First-principles data

Crystal  Space group  System  Functional  Remark  ω_max(Γ) [cm^-1]
θ-TaN  P-6m2  -0.75% biaxial strain in the (10-10) plane  PET-MAD-S 1.6 (machine-learned potential)  without LO-TO splitting  519
tetragonal ordered InP₀.₈As₀.₂  I-4m2  -  LDA  without LO-TO splitting  334
orthorhombic Hg₂Cd₂SeTe₃  Amm2  -  r2SCAN  without LO-TO splitting  167
hexagonal TiMoInC  P6₃mc  -  PBEsol  without LO-TO splitting  679